{"compound": "SnSeCNF", "space_group": "Pnma", "method": "rev-vdW-DF2", "average electron effective mass [m₀]": 0.63}